Calculated properties

We ran RPBE//rev-vdW-DF2 on AlCl3* dissociation to AlCl2* + Cl* over Al-precovered, Al-terminated Al3Ti(110) (17.1 adatoms/nm²) (1.4 nm² cell) (remark: the surface itself rearranges) and found that its activation energy from the adsorbed reactant is 0.12 eV.
We ran r2SCAN+rVV10//rev-vdW-DF2 on the dissociation of adsorbed Al(CH2CHCH2)(CH3)2 into adsorbed Al(CH3)2 and CH2CHCH2 on the Al-terminated Ni2Al3(10-11) surface (remark: the same calculation in rev-vdW-DF2 missed its lab check) and found that its activation energy from the adsorbed reactant is 0.29 eV and its saddle-point energy with respect to the gaseous reactant is -2.09 eV.
When CHCCHCHO* → CHCHCCH* + O* on Pt(111) is calculated with RPBE//rev-vdW-DF2, the activation energy from the adsorbed reactant is 1.68 eV.
When the reaction SiIOC(CH3)(CHC(CH3)(O))* → SiOC(CH3)(CHC(CH3)(O))* + I* on Ni/Si-terminated NiSi(010) (axes b < a < c) is calculated with RPBE//rev-vdW-DF2 (remark: the saddle has no imaginary mode on a rigid slab), the activation energy from the adsorbed reactant is 0.77 eV.
We ran RPBE//rev-vdW-DF2 on *CH3CH2I → *CH2CH2I + *H on C2H5*-precovered Ru(0001), 4.9 C2H5* nm⁻² (1.02 nm² cell) (remark: the layer has a lower arrangement that the search missed; the barrier may be too high, as the path starts above the reactants' lowest state; the search may have missed a lower arrangement of the layer; the reactant is unbound in this method, so this means little) and found that its activation energy from the adsorbed reactant is 1.56 eV.
When CH3CH2CH2CH2* → CH3CH2CH2CH* + H* on Ir(100) is calculated with r2SCAN+rVV10//rev-vdW-DF2 (remark: the same calculation in rev-vdW-DF2 missed its lab check), the activation energy from the adsorbed reactant is 0.14 eV.
When the reaction Ni(CH2CHCH2)(Cp)* → Ni(CH2CHCH2)* + (Cp)* on Al/Ni-terminated NiAl(110) precovered with 4.3 C2H5 per nm² (0.94 nm² cell) is calculated with r2SCAN+rVV10//rev-vdW-DF2 (remark: the same calculation in rev-vdW-DF2 missed its lab check on clean surfaces' barriers; the layer rearranges into a higher form than its reference, and a lower one may exist; a lower path, on which other bonds change too, may exist; a lower path may have been missed; only an estimate, as no saddle converged), the activation energy from the adsorbed reactant is 2.21 eV and the saddle-point energy with respect to the gaseous reactant is 1.55 eV.
We ran r2SCAN+rVV10//rev-vdW-DF2 on the HF* to F* + H* step over Si-terminated tetragonal WSi2(112) pre-covered by F at 16.9 per nm² (1.24 nm² cell) (remark: the same calculation in rev-vdW-DF2 missed its lab check on clean surfaces' barriers; the surface itself rearranges; the layer has a lower arrangement that the search missed; may include a further rebuilding of the surface) and found that its activation energy from the adsorbed reactant is 0.69 eV.
We ran r2SCAN+rVV10//rev-vdW-DF2 on the decomposition of SiH3CH3* to CH3* + SiH3* on Cl-covered Co/Si-terminated CoSi(100) at 8.5 Cl/nm² (1.17 nm² cell) (remark: the same calculation in rev-vdW-DF2 missed its lab check on clean surfaces' barriers; the surface itself rearranges; the saddle has no imaginary mode on a rigid slab; the layer rearranges into a higher form than its reference, and a lower one may exist; the slab's lower magnetic state isn't used) and found that its activation energy from the adsorbed reactant is 2.65 eV and its reverse reaction barrier with respect to separately adsorbed products is 1.44 eV.
We ran optB88-vdW//rev-vdW-DF2 on H loss from SiH3Cl* to give SiH2Cl* and H* on the Si-terminated (110) facet of Mo3Si already carrying 5.9 I adatoms per nm² (1.35 nm² cell) (remark: the same calculation in rev-vdW-DF2 missed its lab check on clean surfaces' barriers; the layer rearranges into a higher form than its reference, and a lower one may exist; getting through the layer probably has a higher barrier) and found that its activation energy from the adsorbed reactant is 0.93 eV, its reverse reaction barrier with respect to separately adsorbed products is 0.17 eV and its saddle-point energy with respect to the gaseous reactant is 0.63 eV.
When the step with initial state cyclo[CCCHCHCH]* and final state CCHCHCHC* on Rh (100) is calculated with r2SCAN+rVV10//rev-vdW-DF2 (remark: the same calculation in rev-vdW-DF2 missed its lab check), the activation energy from the adsorbed reactant is 0.99 eV.
We ran RPBE//rev-vdW-DF2 on the reaction AlH2(acac)* → AlH2* + acac* on Al/Cu-terminated θ-CuAl2(101) (acac: acetylacetonate) (remark: DFT didn't follow the whole path) and found that its activation energy from the adsorbed reactant is 0.68 eV and its saddle-point energy with respect to the gaseous reactant is 0.76 eV.
We ran RPBE//rev-vdW-DF2 on the reaction CoH(PF3)3* → Co(PF3)3* + H* on Co(0001) and found that its activation energy from the adsorbed reactant is 0.27 eV.
When the reaction MoCl5* → MoCl4* + Cl* on Mo(321) precovered with 5.4 Al per nm² (1.11 nm² cell) is calculated with optB88-vdW//rev-vdW-DF2 (remark: the same calculation in rev-vdW-DF2 missed its lab check on clean surfaces' barriers; it may split as it lands), the activation energy from the adsorbed reactant is 0.08 eV.
We ran rev-vdW-DF2 on the dissociation of adsorbed CH3Cl into adsorbed CH3 and Cl on Mo/Si-terminated tetragonal MoSi2(110) (remark: this method missed its lab check) and found that its activation energy from the adsorbed reactant is 0.79 eV and its saddle-point energy with respect to the gaseous reactant is 0.05 eV.
When the dissociation of adsorbed SiCl2I into adsorbed SiClI and Cl on the Si/Ti-terminated Ti5Si3(0001) surface is calculated with optB88-vdW//rev-vdW-DF2 (remark: the same calculation in rev-vdW-DF2 missed its lab check; the program warned about an electronic state; the barrier may be too low, as DFT didn't follow the whole path), the activation energy from the adsorbed reactant is 0.55 eV.
When the reaction Si2Cl6* → 2 SiCl3* on Si-terminated NiSi2(111) precovered with 15.6 Ni per nm² (1.15 nm² cell) is calculated with RPBE//rev-vdW-DF2 (remark: only an estimate, as no saddle converged; further bonds break past the saddle; the reactant is unbound in this method, so this means little; the top lies below the separated reactants or products), the activation energy from the adsorbed reactant is -0.09 eV.
When Hf(NH)F3* → HfF3* + NH* on Hf/N-terminated HfN(100) is calculated with r2SCAN+rVV10//rev-vdW-DF2 (remark: the same calculation in rev-vdW-DF2 missed its lab check), the activation energy from the adsorbed reactant is 2.47 eV.
We ran rev-vdW-DF2 on the reaction Pt(CH3)2(CO)2* → Pt(CH3)(CO)2* + CH3* on Si-terminated PtSi(011) (axes b < a < c) precovered with 17.7 Pt per nm² (1.58 nm² cell) (remark: this method missed its lab check on clean surfaces' barriers; an adsorbed state may be short-lived; it may split as it lands) and found that its activation energy from the adsorbed reactant is 0.50 eV.
When the reaction Ti(HI)(NH)I3* → Ti(NH)I3* + HI* on N/Ti-terminated TiN(100) is calculated with r2SCAN+rVV10//rev-vdW-DF2 (remark: the same calculation in rev-vdW-DF2 missed its lab check), the activation energy from the adsorbed reactant is 0.08 eV.
We ran r2SCAN+rVV10//rev-vdW-DF2 on the reaction SiCl2F2* → SiCl2F* + F* on Si-terminated ZrSi2(021) (axes c < a < b) (remark: the same calculation in rev-vdW-DF2 missed its lab check; DFT didn't follow the whole path) and found that its activation energy from the adsorbed reactant is 0.57 eV and its saddle-point energy with respect to the gaseous reactant is 0.24 eV.
We ran RPBE//rev-vdW-DF2 on the reaction Zr(N(CH3)2)3(Cp)* → Zr(N(CH3)2)2(Cp)* + N(CH3)2* on Al-terminated D023-ZrAl3(110) (remark: the reactant is unbound in this method, so this means little) and found that its activation energy from the adsorbed reactant is 0.51 eV.
We ran r2SCAN+rVV10//rev-vdW-DF2 on the reaction CH3C(CH)O* → CH2C(CH)O* + H* on Al/Ru-terminated RuAl(110) (remark: the same calculation in rev-vdW-DF2 missed its lab check; the slab's lower magnetic state isn't used) and found that its activation energy from the adsorbed reactant is 0.65 eV.
We ran r2SCAN+rVV10//rev-vdW-DF2 on the reaction AlH(CH3)2* → Al(CH3)2* + H* on Al/Rh-terminated RhAl(110) precovered with 5.9 Cl per nm² (1.01 nm² cell) (remark: the same calculation in rev-vdW-DF2 missed its lab check on clean surfaces' barriers; a bond is so stretched that an adsorbate may be little more than its pieces; the layer rearranges into a higher form than its reference, and a lower one may exist; it may split as it lands) and found that its activation energy from the adsorbed reactant is 0.06 eV.
We ran rev-vdW-DF2 on the reaction Al(hfac)Cl* → Al(hfac)* + Cl* on Al/Cu-terminated η2-CuAl(001) (axes b < c < a) (hfac: hexafluoroacetylacetonate) (remark: this method missed its lab check) and found that its activation energy from the adsorbed reactant is 0.63 eV.
We ran optB88-vdW//rev-vdW-DF2 on the reaction RuCl2(CO)3* → RuCl2(CO)2* + CO* on Ru/Si-terminated CsCl-type RuSi(110) precovered with 4.1 I per nm² (0.97 nm² cell) (remark: the same calculation in rev-vdW-DF2 missed its lab check on clean surfaces' barriers) and found that its activation energy from the adsorbed reactant is 1.58 eV and its saddle-point energy with respect to the gaseous reactant is -0.37 eV.
When the reaction Nb(CH3)3Cl2* → Nb(CH3)3Cl* + Cl* on Si-terminated NbSi2(10-12) precovered with 7.8 Cl per nm² (1.53 nm² cell) is calculated with r2SCAN+rVV10//rev-vdW-DF2 (remark: the same calculation in rev-vdW-DF2 missed its lab check on clean surfaces' barriers; the surface itself rearranges; an adsorbed state may be short-lived; the layer has a lower arrangement that the search missed; the layer rearranges into a higher form than its reference, and a lower one may exist), the activation energy from the adsorbed reactant is 3.77 eV.
We ran RPBE//rev-vdW-DF2 on the reaction Ta(NH3)Cp(CO)* → Ta(NH3)(Cp)* + CO* on N-terminated ε-TaN(10-11) (remark: the top lies below the separated reactants or products) and found that its activation energy from the adsorbed reactant is 0.61 eV.
When the reaction SiH2Cl2* → SiH2Cl* + Cl* on Si-terminated IrSi(011) (axes b < a < c) precovered with 5.1 F per nm² (1.57 nm² cell) is calculated with r2SCAN+rVV10//rev-vdW-DF2 (remark: the same calculation in rev-vdW-DF2 missed its lab check on clean surfaces' barriers; it may split as it lands; only an estimate, as no saddle converged), the activation energy from the adsorbed reactant is 0.72 eV.
When H transfer from adsorbed CH3CH2C to the Si/Ti-terminated C54-TiSi2(131) surface (unit cell with a < b < c) to give CH3CHC* and H* is calculated with rev-vdW-DF2 (remark: this method missed its lab check), the activation energy from the adsorbed reactant is 0.60 eV.
When the reaction Sc(N(CH3)2)3* → Sc(N(CH3)2)2* + N(CH3)2* on Al/Sc-terminated Al3Sc(111) precovered with 15.3 Al per nm² (2.03 nm² cell) is calculated with r2SCAN+rVV10//rev-vdW-DF2 (remark: the same calculation in rev-vdW-DF2 missed its lab check on clean surfaces' barriers; the surface itself rearranges; an adsorbed state may be short-lived; only an estimate, as no saddle converged), the activation energy from the adsorbed reactant is 1.30 eV.